* Ru(chd)(CO)3 adsorbed on Al-terminated RuAl(100) precovered with 6.2 CH3 per nm², 1.61 nm² cell, chd: 1,3-cyclohexadiene: rev-vdW-DF2 shortest bond from adsorbate O to surface Al 2.03 Å, longest Ru-C bond length within the adsorbate 2.25 Å, longest C-C bond length within the adsorbate 1.54 Å, longest C-O bond length within the adsorbate 1.18 Å
* CF$_{2}$C(O)CC(CF$_{3}$)O adsorbed on the Al/Cu-terminated (001) surface of η2-CuAl, indexed with b < c < a: rev-vdW-DF2 shortest bond from adsorbate O to surface Al 1.84 Å, shortest bond from adsorbate C to surface Al 2.10 Å, shortest bond from adsorbate C to surface Cu 2.22 Å, longest O-C bond length within the adsorbate 1.31 Å, longest C-C bond length within the adsorbate 1.54 Å, longest C-F bond length within the adsorbate 1.38 Å